{"compound": "HfNi5", "space_group": "Cmmm", "system": "-1.5% biaxial strain in the (100) plane", "method": "DFT (r2SCAN)", "volume [Å³ per atom]": 11.7}
{"compound": "SrB2HfO6", "space_group": "R-3c", "method": "DFT (r2SCAN)", "volume [Å³ per atom]": 12.2}